Simulation summary

[HSE06] Chevrel-phase LuMo6Se8, r2SCAN-relaxed structure: ⟨vF⟩ = 1.74 ×10⁵ m/s
[r2SCAN+rVV10 on rescaled rev-vdW-DF2 geometries] NiSi(111) slab with one S atom substituted at the Ni site 0.3 Å below its Ni/Si-terminated surface, axis convention b < a < c, S relaxes away from the substitutional site (remark: the same calculation in rev-vdW-DF2 missed its lab check on pure metals): substitution energy with S referenced to gas-phase H2S minus H2 and Ni to ferromagnetic bulk Ni = -0.16 eV, E_seg (vs. equivalent site 4.0 Å deep, negative when this site is preferred) = -3.38 eV